r2SCAN meta-GGA gives Sc2Co3Si4 (Cmce) an ε′(633 nm) of 2.1 and an ε″(633 nm) of 16.
r2SCAN meta-GGA predicts that LaPdIn (P6̄2m) has an ε′(633 nm) of -0.21 and an ε″(633 nm) of 20.